Relaxed structures from a DFT study of one Ne atom in amorphous ZrSiO4

They can include metastable forms, forms that only their symmetry keeps from distorting, and reference structures, such as a clean host or a free molecule. Many lattices were held, and may come from another functional. Learned potentials proposed many of the starting structures, and made any amorphous part.

A cell of the film with one added Ne (1 Ne, 72 O, 18 Si and 18 Zr atoms), relaxed in r2SCAN+rVV10:
109
Lattice="10.8453 0.2097 0.1719 0.2125 11.2093 -0.0007 0.1742 0.0019 11.5786" pbc="T T T"
O 3.634 1.149 0.203
Zr 3.887 7.872 0.252
O 3.187 9.705 0.404
O 1.197 0.587 0.62
O 9.451 0.924 0.587
Zr 10.329 5.323 0.821
Si 2.915 11.242 0.867
Zr 7.111 10.056 0.98
O 6.782 0.915 1.221
O 10.133 7.309 1.236
O 5.988 8.451 1.15
O 10.864 9.943 1.334
Si 10.663 0.349 1.494
O 1.204 4.9 1.501
O 7.84 5.415 1.684
Zr 6.144 6.585 1.922
O 5.054 2.534 1.952
O 4.071 6.919 2.05
Si 10.161 8.679 2.047
O 8.634 9.181 2.434
O 3.113 11.131 2.48
O 9.909 4.523 2.79
O 10.46 0.892 3.004
Si 8.314 4.556 2.992
Zr 6.368 1.304 3.11
Si 4.422 3.471 3.108
O 6.499 10.482 3.126
O 7.551 3.132 3.209
O 2.839 3.365 3.246
O 5.125 4.952 3.172
Zr 1.135 4.375 3.407
O 11.003 8.508 3.445
O 3.624 8.76 3.81
Si 3.151 10.275 3.834
O 6.161 7.467 3.947
Zr 4.084 6.868 4.171
O 7.941 0.75 4.357
O 5.175 2.655 4.406
O 7.88 5.311 4.378
O 2.329 5.778 4.369
Zr 8.001 9.886 4.394
O 1.653 10.202 4.524
O 0.133 2.895 4.566
Si 0.408 9.173 4.612
O 4.134 11.239 4.721
Zr 9.844 1.354 4.869
O 10.002 10.393 5.081
Zr 6.649 3.825 5.224
O 10.662 5.835 5.353
O 8.813 7.972 5.357
O 8.546 2.981 5.718
O 5.613 5.443 5.735
Zr 6.945 6.958 5.804
O 0.476 8.005 5.777
Si 3.555 0.558 6.189
O 2.462 1.765 6.179
Si 9.902 7.082 6.218
O 3.5 7.217 6.172
O 7.192 9.964 6.173
Zr 10.08 4.065 6.359
Zr 1.747 6.255 6.36
O 1.408 4.143 6.645
O 4.868 1.157 6.902
O 10.478 1.616 6.95
O 8.605 6.016 6.867
O 3.162 10.487 6.951
Si 2.245 2.921 7.31
O 6.351 3.286 7.256
O 5.96 7.695 7.282
O 7.729 0.85 7.689
O 10.673 6.779 7.738
Si 7.477 10.503 7.679
Si 5.07 2.449 7.858
O 3.714 3.332 7.857
O 9.355 3.865 8.247
O 2.414 6.118 8.242
Zr 4.277 7.257 8.223
Si 0.217 1.182 8.284
O 8.717 9.722 8.376
Si 2.57 10.224 8.438
O 1.356 2.326 8.525
O 6.106 10.296 8.482
O 2.472 8.621 8.591
O 1.135 10.963 8.565
Zr 7.814 2.531 8.678
Zr 9.011 5.81 9.057
O 4.96 5.684 9.166
O 5.693 2.002 9.27
O 3.717 10.819 9.436
O 9.878 1.628 9.575
Zr 1.172 7.137 9.565
O 8.318 7.526 9.641
O 7.359 4.799 9.731
Si 9.076 8.966 9.777
Si 5.17 10.122 9.765
O 4.88 8.504 9.917
O 10.671 8.775 9.881
O 10.612 5.894 10.341
Si 5.862 5.126 10.383
Ne 2.452 3.957 10.564
O 7.794 2.188 10.699
O 2.485 7.047 11.018
O 5.936 10.765 11.036
Si 9.379 2.103 11.112
O 5.35 3.808 11.134
O 8.539 9.707 11.102
Zr 5.601 1.873 11.458
O 5.785 6.289 11.534
O 9.946 3.513 11.588

A cell of the film with one added Ne (1 Ne, 72 O, 18 Si and 18 Zr atoms), relaxed in r2SCAN+rVV10:
109
Lattice="10.8453 0.2097 0.1719 0.2125 11.2093 -0.0007 0.1742 0.0019 11.5786" pbc="T T T"
O 3.548 1.144 0.19
Zr 4.057 7.823 0.273
O 3.224 9.625 0.388
O 9.48 0.991 0.482
O 1.179 0.331 0.83
Zr 10.476 5.247 0.784
Zr 7.163 10.286 0.783
Si 2.965 11.15 0.904
O 5.939 8.774 0.96
O 6.79 1.099 1.139
O 10.226 7.25 1.098
O 1.313 4.815 1.54
O 10.356 9.998 1.503
Si 10.531 0.372 1.558
O 7.836 5.544 1.885
Ne 2.015 7.524 1.912
O 4.937 2.482 2.038
Zr 6.575 7.143 1.959
Si 9.973 8.52 2.027
O 4.572 6.862 2.13
O 8.349 8.646 2.364
O 3.41 11.029 2.468
O 9.954 4.509 2.722
O 6.672 10.527 2.937
O 10.283 1.047 2.997
Zr 6.438 1.35 3.087
Si 8.375 4.574 3.059
O 7.546 3.171 3.226
Si 4.308 3.26 3.303
O 2.72 3.186 3.424
O 10.83 8.379 3.41
Zr 1.139 4.372 3.479
O 4.995 4.701 3.641
O 3.735 8.627 3.836
Si 3.259 10.141 3.805
O 6.377 7.609 4.07
Zr 4.29 6.719 4.243
O 1.664 10.098 4.228
O 2.403 5.787 4.34
Zr 7.981 9.824 4.351
O 7.846 0.69 4.477
O 5.185 2.401 4.491
Si 0.395 9.144 4.474
O 8.142 5.167 4.585
O 10.778 3.18 4.78
O 4.117 11.097 4.814
Zr 9.73 1.357 4.948
O 9.987 10.373 4.884
Zr 6.506 3.884 5.205
O 10.689 5.986 5.296
O 8.883 8.059 5.407
O 0.555 8.096 5.734
O 8.365 2.896 5.84
O 5.758 5.63 5.796
O 2.401 1.831 6.001
Zr 7.03 7.167 6.017
O 7.136 9.829 6.135
Si 3.42 0.568 6.178
Zr 9.781 4.278 6.17
O 3.608 7.15 6.217
Si 10.012 7.217 6.238
Zr 1.802 6.274 6.34
O 1.281 4.2 6.541
O 10.431 1.218 6.895
O 8.684 6.166 6.943
O 2.867 10.589 6.948
O 4.672 1.132 7.023
Si 2.105 2.95 7.158
O 6.177 3.302 7.197
O 5.993 7.739 7.499
O 7.63 0.822 7.639
Si 7.453 10.459 7.624
O 10.784 6.887 7.732
O 3.555 3.393 7.762
Si 4.901 2.498 7.861
O 9.317 3.894 8.116
Si 0.152 1.069 8.234
O 2.439 6.088 8.237
O 1.25 2.271 8.346
Zr 4.279 7.22 8.333
O 8.734 9.673 8.258
O 6.101 10.272 8.449
Zr 7.731 2.558 8.541
Si 2.507 10.234 8.482
O 2.501 8.622 8.588
O 1.084 10.938 8.795
Zr 9.115 5.777 9.083
O 5.567 2.16 9.282
O 5.008 5.703 9.326
O 3.717 10.826 9.399
O 9.799 1.661 9.465
Zr 1.246 7.141 9.564
O 8.416 7.506 9.623
O 7.436 4.829 9.735
Si 9.136 8.964 9.684
Si 5.168 10.158 9.737
O 10.722 8.779 9.867
O 4.916 8.547 9.958
O 10.751 5.847 10.316
Si 6.016 5.232 10.508
O 7.739 2.208 10.572
O 2.691 7 10.909
O 8.554 9.787 10.938
O 5.949 10.928 10.939
Si 9.319 2.14 10.997
O 5.475 3.943 11.31
Zr 5.507 1.982 11.464
O 9.887 3.557 11.485
O 6.108 6.473 11.563

A cell of the film with one added Ne (1 Ne, 72 O, 18 Si and 18 Zr atoms), relaxed in r2SCAN+rVV10:
109
Lattice="10.8453 0.2097 0.1719 0.2125 11.2093 -0.0007 0.1742 0.0019 11.5786" pbc="T T T"
O 3.399 1.091 0.217
Zr 4.156 7.755 0.252
O 3.383 9.565 0.443
O 9.441 1.029 0.553
Zr 7.253 10.32 0.709
O 1.256 11.113 0.742
Zr 10.324 5.291 0.832
O 6.182 8.677 0.934
Si 2.886 11.035 0.912
O 6.725 1.106 1.103
O 10.269 7.344 1.113
O 1.2 4.828 1.527
Si 10.438 0.284 1.58
O 7.995 5.495 1.61
O 9.82 10.055 1.653
Ne 2.037 7.44 1.881
O 4.88 2.432 2.03
Zr 6.651 7.079 2.013
O 4.617 6.897 2.133
Si 9.915 8.486 2.152
O 3.185 11.025 2.506
O 8.373 8.319 2.683
O 9.904 4.494 2.812
Si 8.302 4.59 2.944
O 6.806 10.505 2.867
O 10.42 0.998 3.015
Zr 6.438 1.34 3.06
O 7.499 3.177 3.122
Si 4.29 3.258 3.289
O 2.707 3.182 3.416
O 10.959 8.539 3.401
Zr 1.112 4.36 3.462
O 4.968 4.71 3.574
O 3.601 8.613 3.812
Si 3.192 10.144 3.851
O 6.244 7.675 4.129
Zr 4.248 6.733 4.218
O 7.768 5.396 4.256
O 2.374 5.775 4.349
O 7.902 0.739 4.416
Zr 8.011 9.822 4.375
O 5.198 2.422 4.473
O 1.667 10.158 4.488
Si 0.408 9.166 4.591
O 4.186 11.093 4.749
O 10.915 3.116 4.769
Zr 9.778 1.379 4.903
O 9.99 10.383 5.016
Zr 6.52 3.918 5.143
O 10.665 5.86 5.299
O 8.856 8.015 5.452
O 8.466 3.072 5.659
O 5.653 5.578 5.815
O 0.516 8.001 5.751
Zr 6.986 7.08 5.955
O 2.46 1.726 6.089
O 7.123 9.937 6.106
Si 3.546 0.507 6.166
Si 9.955 7.089 6.226
O 3.569 7.161 6.217
Zr 10.009 4.124 6.325
Zr 1.801 6.253 6.342
O 1.383 4.14 6.564
O 10.436 1.524 6.923
O 8.649 5.991 6.851
O 3.105 10.458 6.928
O 4.805 1.109 6.967
Si 2.212 2.9 7.199
O 6.282 3.287 7.185
O 5.985 7.74 7.438
O 7.707 0.861 7.633
Si 7.501 10.505 7.598
O 3.667 3.367 7.74
O 10.723 6.753 7.72
Si 5.009 2.469 7.823
O 8.804 9.686 8.143
Si 0.211 1.143 8.246
O 9.351 3.846 8.223
O 2.422 6.075 8.251
Zr 4.289 7.21 8.305
O 1.351 2.3 8.43
Si 2.57 10.196 8.428
O 6.193 10.294 8.491
Zr 7.752 2.564 8.614
O 2.51 8.593 8.601
O 1.14 10.939 8.582
Zr 9.084 5.783 9.073
O 5.601 2.113 9.275
O 5.007 5.697 9.316
O 3.738 10.796 9.399
O 9.896 1.618 9.54
O 8.407 7.546 9.53
Zr 1.263 7.106 9.607
Si 9.167 8.988 9.582
O 7.418 4.798 9.736
Si 5.2 10.136 9.729
O 10.744 8.77 9.806
O 4.968 8.523 9.926
O 10.679 5.887 10.352
Si 5.99 5.179 10.501
O 7.78 2.207 10.6
O 8.563 9.876 10.781
O 2.738 6.999 10.915
Si 9.356 2.151 11.023
O 5.913 10.911 10.973
O 5.414 3.881 11.269
Zr 5.382 1.923 11.476
O 9.93 3.558 11.503
O 6.09 6.392 11.582

A cell of the film with one added Ne (1 Ne, 72 O, 18 Si and 18 Zr atoms), relaxed in r2SCAN+rVV10:
109
Lattice="10.8453 0.2097 0.1719 0.2125 11.2093 -0.0007 0.1742 0.0019 11.5786" pbc="T T T"
O 3.406 1.121 0.219
Zr 4.149 7.79 0.284
O 9.455 1.062 0.54
O 3.398 9.602 0.483
Zr 7.275 10.344 0.723
O 1.261 11.137 0.771
Zr 10.23 5.341 0.851
O 6.214 8.693 0.945
Si 2.893 11.077 0.932
Ne 3.441 4.817 0.955
O 10.198 7.404 1.049
O 6.739 1.127 1.133
Si 10.434 0.325 1.586
O 1.085 4.973 1.592
O 7.989 5.518 1.632
O 9.797 10.102 1.664
O 4.864 2.457 2.033
Zr 6.648 7.113 2.046
Si 9.924 8.524 2.135
O 4.604 6.966 2.163
O 3.203 11.079 2.526
O 8.395 8.344 2.713
O 9.856 4.445 2.823
O 6.765 10.512 2.877
O 10.405 1.05 3.014
Si 8.264 4.587 2.963
Zr 6.389 1.341 3.086
O 7.432 3.196 3.146
Si 4.258 3.292 3.281
O 11.046 8.546 3.32
O 2.67 3.243 3.377
Zr 1.065 4.409 3.489
O 4.942 4.743 3.572
O 3.548 8.633 3.813
Si 3.177 10.174 3.856
O 6.236 7.724 4.149
Zr 4.216 6.764 4.233
O 7.735 5.417 4.262
O 7.876 0.752 4.423
O 2.366 5.802 4.388
Zr 7.979 9.828 4.375
O 5.141 2.453 4.483
Si 0.416 9.171 4.536
O 1.648 10.205 4.481
O 10.9 3.128 4.8
O 4.18 11.091 4.776
Zr 9.761 1.386 4.907
O 9.973 10.367 4.931
Zr 6.477 3.938 5.15
O 10.648 5.875 5.274
O 8.84 8.031 5.443
O 8.439 3.087 5.667
O 0.506 8.013 5.706
O 5.622 5.609 5.816
Zr 6.976 7.096 5.963
O 2.451 1.755 6.077
O 7.112 9.944 6.122
Si 3.523 0.524 6.18
Si 9.951 7.112 6.199
O 3.555 7.199 6.249
Zr 9.975 4.153 6.318
Zr 1.792 6.279 6.38
O 1.368 4.172 6.577
O 8.642 6.005 6.836
O 10.417 1.457 6.919
O 4.785 1.12 6.979
O 3.066 10.49 6.953
Si 2.191 2.92 7.195
O 6.253 3.309 7.192
O 5.996 7.741 7.468
O 7.684 0.884 7.631
Si 7.495 10.523 7.605
O 10.712 6.784 7.694
Si 4.988 2.48 7.835
O 3.643 3.376 7.758
O 8.811 9.723 8.145
Si 0.192 1.135 8.246
O 9.344 3.864 8.218
O 2.406 6.115 8.301
Zr 4.29 7.241 8.32
O 1.318 2.306 8.409
Si 2.565 10.219 8.465
O 6.194 10.301 8.508
Zr 7.739 2.585 8.609
O 2.52 8.617 8.649
O 1.133 10.952 8.641
Zr 9.095 5.816 9.058
O 5.591 2.114 9.277
O 4.974 5.734 9.376
O 3.747 10.822 9.417
O 9.873 1.642 9.529
O 8.407 7.575 9.519
Si 9.168 9.016 9.58
O 7.423 4.854 9.717
Zr 1.263 7.141 9.678
Si 5.204 10.155 9.749
O 10.743 8.794 9.807
O 4.96 8.544 9.952
O 10.67 5.911 10.355
Si 6.011 5.213 10.515
O 7.767 2.217 10.596
O 8.567 9.903 10.781
Si 9.346 2.182 11.014
O 5.926 10.927 10.991
O 2.661 7.068 11.062
O 5.519 3.87 11.252
Zr 5.413 1.932 11.479
O 9.901 3.597 11.49
O 6.08 6.401 11.627

A cell of the film (72 O, 18 Si and 18 Zr atoms), relaxed in r2SCAN+rVV10:
108
Lattice="10.8453 0.2097 0.1719 0.2125 11.2093 -0.0007 0.1742 0.0019 11.5786" pbc="T T T"
O 3.403 1.113 0.218
Zr 4.125 7.772 0.27
O 9.43 1.033 0.545
O 3.375 9.588 0.467
Zr 7.246 10.334 0.713
O 1.257 11.153 0.739
Zr 10.327 5.308 0.833
Si 2.883 11.065 0.92
O 6.174 8.694 0.952
O 6.724 1.121 1.105
O 10.261 7.359 1.079
O 1.2 4.865 1.54
Si 10.436 0.304 1.576
O 7.988 5.514 1.614
O 9.838 10.067 1.659
O 4.881 2.452 2.03
Zr 6.636 7.091 2.015
O 4.579 6.913 2.131
Si 9.939 8.493 2.14
O 3.182 11.065 2.516
O 8.396 8.327 2.686
O 9.9 4.511 2.811
Si 8.297 4.606 2.945
O 6.802 10.52 2.865
O 10.413 1.031 3.005
Zr 6.438 1.356 3.062
O 7.497 3.192 3.123
Si 4.285 3.277 3.288
O 11.037 8.518 3.349
O 2.703 3.203 3.415
Zr 1.105 4.381 3.466
O 4.964 4.729 3.574
O 3.566 8.625 3.785
Si 3.181 10.162 3.846
O 6.227 7.687 4.12
Zr 4.22 6.751 4.209
O 7.763 5.408 4.26
O 7.9 0.749 4.421
O 2.366 5.786 4.367
Zr 8.004 9.828 4.368
O 5.191 2.436 4.472
O 1.659 10.18 4.487
Si 0.421 9.156 4.552
O 10.909 3.126 4.777
O 4.181 11.086 4.763
Zr 9.779 1.383 4.899
O 9.989 10.365 4.948
Zr 6.513 3.929 5.147
O 10.657 5.867 5.294
O 8.847 8.022 5.441
O 8.459 3.079 5.662
O 0.51 8.006 5.728
O 5.644 5.587 5.821
Zr 6.978 7.088 5.944
O 2.453 1.735 6.088
O 7.119 9.944 6.106
Si 3.533 0.51 6.174
Si 9.949 7.1 6.214
O 3.557 7.186 6.221
Zr 9.997 4.138 6.322
Zr 1.792 6.266 6.362
O 1.376 4.154 6.574
O 8.64 6.003 6.846
O 10.424 1.496 6.921
O 3.086 10.469 6.945
O 4.793 1.114 6.974
Si 2.202 2.907 7.2
O 6.27 3.294 7.186
O 5.994 7.748 7.441
O 7.69 0.868 7.642
Si 7.488 10.511 7.6
O 3.655 3.371 7.748
O 10.713 6.77 7.71
Si 4.999 2.475 7.826
O 8.794 9.696 8.146
Si 0.196 1.142 8.248
O 9.341 3.857 8.221
O 2.414 6.107 8.278
Zr 4.29 7.241 8.296
O 1.333 2.302 8.423
Si 2.561 10.211 8.45
O 6.179 10.293 8.493
Zr 7.744 2.574 8.614
O 2.511 8.608 8.634
O 1.128 10.945 8.609
Zr 9.076 5.799 9.067
O 5.595 2.123 9.278
O 4.976 5.739 9.349
O 3.733 10.818 9.411
O 9.877 1.631 9.536
O 8.397 7.557 9.535
Zr 1.255 7.128 9.647
Si 9.156 8.999 9.584
O 7.401 4.826 9.73
Si 5.191 10.148 9.738
O 10.733 8.781 9.806
O 4.947 8.537 9.939
O 10.672 5.892 10.344
Si 5.98 5.205 10.509
O 7.773 2.235 10.605
O 8.557 9.885 10.786
Si 9.349 2.167 11.024
O 2.648 7.037 11.042
O 5.91 10.924 10.977
O 5.407 3.901 11.269
Zr 5.384 1.943 11.477
O 9.934 3.567 11.51
O 6.082 6.409 11.602

A cell of the film with one added Ne (1 Ne, 72 O, 18 Si and 18 Zr atoms), relaxed in r2SCAN+rVV10:
109
Lattice="11.8023 -0.2052 0.0199 -0.2022 11.2894 0.054 0.0179 0.0554 11.0866" pbc="T T T"
Zr 11.607 2.729 0.118
O 4.209 4.363 0.095
O 0.091 8.459 0.125
Si 11.092 9.65 0.12
Zr 6.137 5.47 0.18
O 1.602 6.008 0.345
O 9.704 6.459 0.404
O 3.798 9.186 0.556
Zr 8.094 8.238 0.826
O 9.621 9.504 0.796
O 9.963 2.02 0.907
O 0.193 10.95 0.899
Si 8.387 1.692 1.136
O 1.436 2.062 1.15
O 7.321 6.318 1.58
Si 4.093 4.127 1.687
Si 1.322 0.567 1.763
O 7.745 3.066 1.804
O 0.305 4.275 1.885
Si 1.297 5.625 1.897
Si 9.944 6.144 1.969
O 4.597 2.653 2.051
O 2.787 -0.009 2.188
O 8.169 0.507 2.212
O 5.187 5.214 2.155
O 11.564 6.354 2.241
O 2.628 4.485 2.287
O 6.905 8.65 2.447
Zr 3.764 9.393 2.477
O 9.438 4.833 2.734
O 9.38 7.52 2.689
O 1.996 6.818 2.84
O 5.146 10.772 2.879
O 0.526 0.987 3.165
Si 8.281 3.773 3.186
Zr 4.21 1.219 3.303
Zr 1.221 3.142 3.442
Zr 6.234 6.594 3.375
O 4.537 7.78 3.473
Zr 7.222 10.437 3.462
Zr 0.355 8.096 3.577
O 11.319 9.684 3.569
O 7.042 4.515 3.911
O 2.261 9.113 3.922
O 2.757 2.156 4.138
O 8.882 2.698 4.241
Si 8.971 7.909 4.28
O 8.719 9.475 4.317
Si 11.459 11.055 4.401
O 11.467 2.946 4.617
Zr 3.078 6.806 4.711
O 7.671 7.063 4.686
O 10.345 0.571 4.822
O 5.671 1.92 4.8
O 1.801 4.795 4.775
O 4.834 5.658 4.861
O 10.357 7.445 4.991
Si 10.149 2.169 5.134
O 0.972 7.35 5.25
O 3.962 11.212 5.25
O 6.63 10.911 5.324
Zr 5.723 3.958 5.513
O 0.741 11.024 5.555
Si 5.612 0.527 5.72
Zr 2.391 10.008 5.996
Si 1.397 4.881 6.349
O 3.396 8.163 6.266
O 4.167 3.388 6.579
O 10.041 2.456 6.703
O 2.528 6.033 6.776
O 11.717 5.108 6.855
Zr 11.306 7.52 6.867
O 6.96 4.252 6.962
O 1.63 3.475 7.206
O 10.319 9.246 7.22
O 5.577 0.803 7.329
O 1.303 8.649 7.406
Si 2.509 7.51 7.671
O 3.102 10.673 7.718
Si 3.175 3.24 7.821
O 7.694 6.567 7.923
Zr 10.874 3.554 8.144
Si 4.274 0.457 8.32
Si 7.657 4.937 8.254
O 9.128 4.361 8.508
O 6.403 9.01 8.482
O 8.634 11.033 8.536
O 3.442 1.827 8.587
O 10.671 6.873 8.59
Si 9.738 9.846 8.598
O 3.339 4.456 8.841
O 3.736 7.684 8.794
Si 7.504 7.871 8.836
O 1.546 6.731 8.944
O 8.862 8.612 9.331
O 11.483 2.108 9.386
O 6.768 4.694 9.591
O 4.869 11.055 9.62
Zr 7 11.191 9.647
O 10.908 10.204 9.667
Zr 3.122 5.946 10.056
Zr 5.002 8.758 10.134
Ne 2.013 10.901 10.11
O 11.424 4.509 10.159
Zr 11.591 6.551 10.239
O 6.954 7.335 10.314
O 7.671 1.369 10.82
O 4.677 6.89 10.99
O 6.793 9.782 11.014

A cell of the film with one added Ne (1 Ne, 72 O, 18 Si and 18 Zr atoms), relaxed in r2SCAN+rVV10:
109
Lattice="11.8023 -0.2052 0.0199 -0.2022 11.2894 0.054 0.0179 0.0554 11.0866" pbc="T T T"
Ne 3.948 1.464 0.052
Zr 11.607 2.731 0.109
O 4.241 4.338 0.139
O 0.111 8.454 0.103
Si 11.13 9.653 0.087
Zr 6.153 5.477 0.195
O 1.608 6.005 0.345
O 9.711 6.466 0.401
O 3.814 9.181 0.568
Zr 8.12 8.261 0.816
O 9.663 9.519 0.782
O 0.282 10.954 0.815
O 9.951 2.024 0.876
Si 8.373 1.704 1.11
O 1.439 2.082 1.166
O 7.335 6.339 1.588
Si 1.338 0.574 1.749
Si 4.108 4.175 1.742
O 7.742 3.087 1.779
O 0.298 4.284 1.873
Si 1.294 5.631 1.899
Si 9.945 6.152 1.968
O 2.8 0.013 2.207
O 8.158 0.525 2.194
O 4.649 2.756 2.241
O 5.158 5.319 2.164
O 11.566 6.361 2.242
O 2.619 4.494 2.297
O 6.914 8.675 2.439
Zr 3.771 9.417 2.485
O 9.435 4.842 2.735
O 9.385 7.534 2.68
O 2.003 6.828 2.835
O 5.145 10.804 2.898
O 0.507 0.978 3.135
Si 8.271 3.784 3.173
Zr 4.198 1.236 3.368
Zr 1.208 3.139 3.428
Zr 6.245 6.633 3.383
O 4.549 7.819 3.504
O 11.315 9.684 3.524
Zr 7.224 10.458 3.457
Zr 0.363 8.101 3.573
O 7.031 4.526 3.897
O 2.261 9.123 3.923
O 2.706 2.128 4.18
O 8.863 2.698 4.225
Si 8.984 7.93 4.27
O 8.732 9.496 4.3
Si 11.446 11.047 4.373
O 11.446 2.954 4.585
Zr 3.084 6.811 4.71
O 7.69 7.084 4.693
O 10.337 0.573 4.799
O 1.795 4.795 4.763
O 5.668 1.909 4.859
O 4.84 5.673 4.868
O 10.372 7.46 4.973
Si 10.136 2.17 5.112
O 0.98 7.353 5.248
O 6.634 10.895 5.334
O 3.957 11.203 5.289
Zr 5.724 3.968 5.515
O 0.718 10.997 5.534
Si 5.619 0.501 5.751
Zr 2.368 9.99 6.002
Si 1.397 4.875 6.337
O 3.389 8.158 6.273
O 4.173 3.42 6.604
O 10.039 2.457 6.682
O 11.717 5.105 6.844
O 2.533 6.017 6.778
Zr 11.301 7.505 6.859
O 6.964 4.256 6.96
O 1.62 3.459 7.179
O 10.3 9.226 7.208
O 5.578 0.744 7.366
O 1.292 8.624 7.412
Si 2.507 7.493 7.677
Si 3.154 3.216 7.816
O 3.052 10.623 7.755
O 7.706 6.562 7.93
Zr 10.873 3.546 8.133
Si 4.245 0.404 8.325
Si 7.659 4.933 8.259
O 3.414 1.782 8.538
O 9.125 4.343 8.512
O 6.41 8.999 8.48
O 8.632 11.022 8.535
O 10.672 6.859 8.584
Si 9.738 9.836 8.589
O 3.739 7.659 8.795
Si 7.512 7.866 8.842
O 3.279 4.384 8.895
O 1.553 6.709 8.949
O 8.871 8.606 9.341
O 11.49 2.108 9.374
O 6.763 4.699 9.594
O 10.926 10.197 9.635
O 4.844 10.997 9.619
Zr 6.984 11.192 9.621
Zr 3.126 5.918 10.063
Zr 5.002 8.747 10.131
O 11.421 4.505 10.152
Zr 11.596 6.545 10.232
O 6.964 7.338 10.323
O 7.646 1.376 10.799
O 4.681 6.874 10.976
O 6.81 9.791 11

A cell of the film with one added Ne (1 Ne, 72 O, 18 Si and 18 Zr atoms), relaxed in r2SCAN+rVV10:
109
Lattice="11.8023 -0.2052 0.0199 -0.2022 11.2894 0.054 0.0179 0.0554 11.0866" pbc="T T T"
Zr 11.626 2.73 0.116
O 4.214 4.385 0.11
O 0.099 8.457 0.106
Si 11.121 9.659 0.093
Zr 6.137 5.505 0.189
O 1.601 6.007 0.344
O 9.699 6.47 0.404
O 3.789 9.193 0.567
Zr 8.11 8.27 0.83
O 9.655 9.524 0.79
O 0.28 10.952 0.823
O 10.012 2.004 0.949
O 1.465 2.076 1.149
Si 8.435 1.665 1.162
O 7.323 6.343 1.589
Si 1.352 0.573 1.741
Si 4.1 4.139 1.7
O 7.77 3.042 1.808
O 0.309 4.277 1.884
Si 1.297 5.628 1.897
Si 9.938 6.152 1.969
O 4.602 2.665 2.073
O 2.811 0.004 2.197
O 8.2 0.493 2.249
O 5.193 5.229 2.164
O 11.56 6.354 2.237
O 2.632 4.493 2.292
O 6.917 8.669 2.459
Zr 3.77 9.401 2.487
O 9.425 4.844 2.738
O 9.384 7.535 2.688
O 1.995 6.823 2.835
O 5.15 10.781 2.909
O 0.532 0.978 3.136
Si 8.28 3.77 3.191
Zr 4.217 1.228 3.327
Zr 1.225 3.138 3.433
Zr 6.238 6.597 3.384
O 4.542 7.782 3.48
O 11.316 9.682 3.535
Zr 7.224 10.44 3.496
Zr 0.354 8.094 3.573
O 7.031 4.5 3.914
O 2.262 9.113 3.921
O 2.755 2.159 4.154
O 8.887 2.703 4.251
Si 8.975 7.908 4.283
O 8.721 9.472 4.349
Si 11.461 11.05 4.373
O 11.474 2.94 4.609
Zr 3.074 6.804 4.709
O 7.682 7.053 4.69
O 10.351 0.569 4.802
O 5.66 1.914 4.842
O 1.794 4.801 4.763
O 4.829 5.655 4.867
O 10.365 7.44 4.982
Si 10.157 2.164 5.13
O 0.974 7.35 5.247
O 3.943 11.208 5.283
O 6.616 10.904 5.361
Zr 5.711 3.961 5.533
O 0.734 11.008 5.534
Si 5.596 0.515 5.756
Zr 2.376 9.992 6.004
Si 1.385 4.88 6.336
O 3.389 8.152 6.267
O 4.166 3.4 6.627
O 10.053 2.445 6.7
O 11.708 5.114 6.847
O 2.526 6.017 6.779
Zr 11.297 7.507 6.865
O 6.952 4.278 6.972
O 1.599 3.458 7.17
O 10.302 9.233 7.214
O 5.543 0.775 7.368
O 1.291 8.629 7.404
Si 2.503 7.497 7.672
Si 3.124 3.207 7.824
O 3.069 10.6 7.765
O 7.698 6.596 7.924
Zr 10.873 3.553 8.142
Si 4.225 0.412 8.341
Si 7.663 4.966 8.254
O 3.35 1.766 8.548
O 9.129 4.371 8.493
O 6.403 9.033 8.492
O 8.623 11.028 8.527
O 10.66 6.867 8.591
Si 9.735 9.848 8.591
O 3.738 7.66 8.789
Si 7.502 7.891 8.847
O 3.241 4.384 8.895
O 1.54 6.721 8.944
O 8.863 8.624 9.348
O 11.479 2.109 9.385
O 6.782 4.74 9.598
O 10.917 10.21 9.642
O 4.833 11.03 9.646
Zr 6.991 11.191 9.642
Ne 5.481 2.43 10.062
Zr 3.115 5.934 10.056
Zr 4.985 8.769 10.137
O 11.416 4.507 10.162
Zr 11.585 6.549 10.237
O 6.949 7.36 10.325
O 7.756 1.315 10.839
O 4.665 6.901 10.992
O 6.788 9.794 11.021
